Computed values

Si32P4O74 model of phosphosilicate glass with one phosphorus atom per eight silicon atoms, reaction P-O + H2O → P-OH + H-O of one molecule with one P-O bond, at one 1.57 Å bond picked as typical, with the attacked P bonded to 4 O, and the leaving O to 1 P and 1 Si at an angle of 132° to the bond, before the molecule comes | r²SCAN+rVV10 (remark: the glass is a bond-switching model) | Bader charge of the attacked P: 3.76 e | Bader charge of the leaving O: -1.59 e
reduced-density amorphous InGaZnO4 (ρ = 4.75 g cm⁻³), O atom (neighbours Zn at 1.99 Å (which has 3 O), Zn at 2.05 Å (3 O), In at 2.16 Å (5 O), In at 2.17 Å (5 O); 2.8 Å from the defect) at an O vacancy (charge 0; the missing O was bonded to 1 In and 3 Zn; nearest metals Zn at 1.6 Å, In at 1.6 Å, Zn at 2.3 Å, Zn at 3.0 Å and Zn at 3.1 Å) | r²SCAN (remark: such values missed their lab check; a learned potential made the glass; includes a lasting rearrangement of the glass) | quadrupole coupling C_Q of ¹⁷O: -2.97 MHz | field-gradient asymmetry η: 0.81